Computed values

Cr5Al4Si (space group P4/mmm) by PBEsol+DMFT => calculated band-gap energy 0.00 eV